[HSE06 hybrid DFT] bixbyite diindium trioxide, vanadium on the indium site, charge +1, spin 1/2, on the In site with 6 O at a mean 2.19 Å, about C2 symmetry, nucleus: In with 6 O at 2.11 to 2.38 Å, 3.39 Å from the atom with the most spin, mean of 2 alike: quadrupole coupling eQVzz/h of ¹¹⁵In = -109 MHz, field-gradient asymmetry η = 0.48, net spin on the atom (in its Voronoi cell) = 0.001 electrons, net s spin on the atom (in its PAW sphere) = 0.001 electrons